Within LDA, the (11-20) surface of PbSnSb2 (R3m) (4.1 Å film) is found to have a surface formation energy of 0.4 J m⁻².

the alpha-Ga2O3 (0001) surface (film 6.7 angstroms in thickness) was studied in r2SCAN, where its surface formation energy equals 1.2 J m⁻².

Within revTPSS, the Ga2AlAsSb2 (100) surface (Imm2, No. 44) (film 8.6 angstroms in thickness) (remark: doubtful: it includes the strain energy of another functional's geometry) is found to have a surface formation energy of 0.5 J m⁻².

the TaNbC2 (11-20) surface (R-3m, No. 166) (film 9.4 angstroms in thickness) was studied in PET-MAD-S 1.6 (machine-learned potential), where its surface formation energy equals 3.4 J m⁻².

the CoAgAl (11-20) surface (P3m1, No. 156) (film 4.2 angstroms in thickness) was studied in r2SCAN (remark: doubtful: it includes the strain energy of another functional's geometry), where its surface formation energy equals 1.4 J m⁻².

Within PBE+D3(BJ), the (11-20) surface of HgZnSe2 (P3m1) (6.3 Å film) (remark: doubtful: it includes the strain energy of another functional's geometry) is found to have a surface formation energy of 0.3 J m⁻².

Within PBE, the SrZrO3 (001) surface (Pnma, No. 62) (film 5.8 angstroms in thickness) (remark: doubtful: it includes the strain energy of another functional's geometry) is found to have a surface formation energy of 1.1 J m⁻².

Within PBEsol, the TiNiGe (010) surface (Pnma, No. 62) (film 5.6 angstroms in thickness) (remark: doubtful: it includes the strain energy of another functional's geometry) is found to have a surface formation energy of 2.6 J m⁻².

Within r2SCAN, the (100) surface of Cu2Sb-type MnAlGe (P4/nmm) (9.6 Å film) (remark: doubtful: it includes the strain energy of another functional's geometry) is found to have a surface formation energy of 1.3 J m⁻².

the TaWMo (010) surface (Fmm2, No. 42) (film 9.2 angstroms in thickness) was studied in PET-OMAD-S (machine-learned potential), where its surface formation energy equals 3.0 J m⁻².

the BN (110) surface (F-43m, No. 216) (film 5.1 angstroms in thickness) was studied in non-SCC DFTB+LJ (tight binding), where its surface formation energy equals 1.7 J m⁻².

The (100) surface of CoNiSi4 (P4/nmm) (3.8 Å film) was studied in MACE-MPA-0 (machine-learned potential), where its surface formation energy equals 1.5 J m⁻².

the MgZnSSe (11-20) surface (P3m1, No. 156) (film 10.1 angstroms in thickness) was studied in PBE, where its surface formation energy equals 0.4 J m⁻².

the GaAlO3 (11-20) surface (R-3, No. 148) (film 7.3 angstroms in thickness) was studied in PBEsol, where its surface formation energy equals 1.8 J m⁻².

Within SevenNet-l3i5 (machine-learned potential), the NiRu (110) surface (P4/mmm, No. 123) (film 10.9 angstroms in thickness) is found to have a surface formation energy of 2.3 J m⁻².

Within r2SCAN, the In6Al (100) surface (C2/m, No. 12) (film 5.8 angstroms in thickness) is found to have a surface formation energy of 0.4 J m⁻².